Computed values

Hf2ZrTi2N5 in I4/mmm
functional: WC
near-Fermi-level density of states (DOS, window half-width ≈ 0.2 eV): 0.379 states/eV per atom

monoclinic Ge₃SiO₈ in C2, No. 5, +1% biaxial strain in the (001) plane
functional: GLLB-SC
calculated smallest valence-to-conduction band gap at the same k-point: 6.893 eV

ZrS2 in P42/nmc
functional: GFN1-xTB (tight binding)
volume: 21.0 A^3/atom

hexagonal Ni₆MgP₄ in P6̄m2, No. 187
functional: GGA-PBE
maximum local spin moment: 0.000 μ_B

La2RuAlO6 in P4/mmm
functional: HSE06 hybrid DFT
remark: doubtful
maximum local spin moment: 0.761 μ_B

rhombohedral InAlN₂ in R3̄m, No. 166, +2.25% uniaxial strain along [0001]
functional: HSE06@PBE
calculated smallest valence-to-conduction band gap at the same k-point: 3.406 eV
experimental value: Al0.5In0.5N (alloy, wurtzite, P63mc): optical gap = 2.56 eV (film, sputtered on sapphire, degenerate n-type 10^20-10^21 cm-3, Burstein-Moss shifted)

O₃Br, two-dimensional crystal
functional: GGA-PBEsol
EA: 7.19 eV

trigonal SnTiS₄ in P3m1, No. 156
functional: HSE06 hybrid DFT
calculated band gap: 1.13 eV

monoclinic Sn₄InAgAu₂ in P2/m, No. 10
functional: r2SCAN meta-GGA
ρ: 9.259 g/cm3
mean nearest-neighbour distance: 2.833 Å
lattice constant a: 5.625 Å
b-axis length: 4.410 Å
unit-cell parameter c: 7.896 Å
lattice parameter β (conventional cell): 92.07 deg

trigonal Ni₃FeSi₂ in P3̄m1, No. 164, on the lattice of PdNi3Si2
functional: GGA-PBE
mean nearest-neighbour distance: 2.389 Å
mean Fe-site bond distance (CN = 14): 2.641 Å

zinc-blende gallium arsenide
functional: r2SCAN meta-GGA
calculated smallest valence-to-conduction band gap at the same k-point: 0.935 eV
experimental value: band gap = 1.4 eV (zincblende)

monoclinic Mo₂WS₆ in Cm, No. 8, +0.75% uniaxial strain along [010]
functional: MACE-MPA-0+D3(BJ) (machine-learned potential)
strain energy: 0.838 meV per atom
uniaxial stress σ (positive in tension): 2.023 GPa

Pb6SSe3Te2 in Pm, +1.5% uniaxial strain along [001]
functional: GGA-PBEsol
strain energy: 0.932 meV per atom
uniaxial stress σ (positive in tension): 0.692 GPa

trigonal GeSSe in P3m1, No. 156
functional: PBE+D3(BJ)
ρ: 4.892 g/cm3
mean nearest-neighbour distance: 2.480 Å
lattice constant a: 3.508 Å
unit-cell parameter c: 5.850 Å
mean Ge-site bond distance (CN = 6): 2.494 Å
experimental value: GeSSe (β): density = 3.6 g/cm³ (phase obtained by shock compression)

monoclinic SnPdAg₂ in Pm, No. 6, -1.5% biaxial strain in the (100) plane, other dimensions held
functional: GGA-PBEsol
near-Fermi-level density of states (DOS, window half-width ≈ 0.2 eV): 0.347 states/eV per atom
strain energy: 6.902 meV per atom
average in-plane stress (σ_xx + σ_yy)/2 (tensile > 0): -4.544 GPa

monoclinic SnMg₂SiO₆ in Cm, No. 8
functional: vdW-DF-cx
m_e*: 0.32 mₑ

ScVPSb in P63mc, at 20 GPa
functional: GGA-PBE
relative volume variation: -13.36 %

rhombohedral Sn₃TiS₇Te in R3m, No. 160
functional: PET-MAD-S 1.6 (machine-learned potential)
Voigt–Reuss–Hill shear modulus: 25.92 GPa
Hill Young's modulus E_H: 65.43 GPa
C11: 75.57 GPa
C12: 26.74 GPa
C13: 28.37 GPa
C33: 97.83 GPa

tetragonal HgCdS₂ in P4̄m2, No. 115
functional: PBE0
calculated smallest valence-to-conduction band gap at the same k-point: 1.695 eV

monoclinic LuSbPNF₂ in Pm, No. 6
functional: GGA-PBE
volume: 18.3 A^3/atom

Mo2SSe3 in P-3m1
functional: HSE06@PBE
calculated band gap: 0.88 eV

tetragonal NbRuBa₂O₆ in P4/mmm, No. 123, +3% biaxial strain in the (110) plane, other dimensions held
functional: DFT-LDA
net magnetization: 0.09 μB/atom

tetragonal TiZrMg₂O₆ in P4/mmm, No. 123
functional: GGA-PBEsol
remark: doubtful: it includes the strain energy of another functional's geometry
formation energy: -2.58 eV per atom

monoclinic Ni₄HfSrSi₄ in C2/m, No. 12, +3% biaxial strain in the (010) plane
functional: GGA-PBEsol
volume: 14.9 A^3/atom